| compound | symmetry | system | theory | computed band gap [eV] | lab value |
|---|---|---|---|---|---|
| NbMo$_3$S$_7$Se | P3m1 | +1% (0001) biaxial strain | rSCAN | 0.00 | - |
| ScYAl$_2$N$_4$ | Pm | - | PBE | 2.27 | - |
| CuBiTe$_2$ | Pnma | - | HSE06+D3(BJ) | 0.59 | - |
| perovskite BaZrS3 | Pnma | +3% biaxial strain in the (010) plane | GLLB-SC | 2.29 | unstrained BaZrS3 (perovskite, Pnma): band gap 1.73 eV (direct, UV-Vis and photoluminescence) |
| Ca6CN2Te | P4/mmm | - | HSE06@PBE | 1.09 | - |
| Cs5NaSe3 | P-62m | - | PBE+D3(BJ) | 1.20 | - |
| NaLaZr$_2$O$_6$ | I$\bar{4}$2m | - | PBE | 3.68 | - |
| La$_2$OSe$_2$ | - | two-dimensional structure | PBE | 0.31 | - |
| ordered Ta$_{0.5}$Nb$_{0.5}$C | R$\bar{3}$m | [11$\bar{2}$0] axis strained uniaxially by +1% | PBEsol | 0.00 | - |
| zirconium germanate (ZrGeO$_4$) | P$\bar{4}$m2 | P = 3 GPa | HSE06@PBE | 2.58 | - |
| ordered CdSe$_{0.25}$Te$_{0.75}$ | R3m | +2% (10$\bar{1}$0) biaxial strain | SCAN | 0.51 | - |
| Mn$_5$PtNi$_4$ | P4/mmm | - | LDA | 0.00 | - |
| Li2ZrF6 | P-31m | - | GW (G₀W₀@PBE) | 10.95 | - |
| HgP$_2$ | P2$_1$/c | - | HSE06 | 0.77 | - |
| Fe2CoPtNi8 | Amm2 | - | PBEsol | 0.00 | - |
| ScNbPS$_2$ | R3m | -0.5% (0001) biaxial strain | optB88-vdW | 0.00 | - |
| quartz-type beryllium fluoride | P3$_1$21 | - | PBEsol | 8.33 | - |
| vanadium pentasulfide (V$_2$S$_5$) | Cmmm | P = 0.5 GPa | PBE | 0.00 | - |
| Al2PAs | R3m | - | r2SCAN+D3(BJ) | 1.72 | - |
| B20 cobalt monosilicide | P2$_1$3 | +0.8% (111) biaxial strain | B3LYP | 0.60 | - |
| MgZnW2O8 | P2 | +3% biaxial strain in the (001) plane, other dimensions held | HSE06 | 4.31 | - |
| Ga$_2$AlAs$_3$ | Imm2 | - | HSE06@PBE | 1.41 | - |
| HfZrH4 | Fd-3m | - | r²SCAN | 0.00 | - |
| ordered LiTa$_{0.5}$Nb$_{0.5}$O$_3$ | R3 | -0.75% (0001) biaxial strain | HSE06@PBE | 5.46 | - |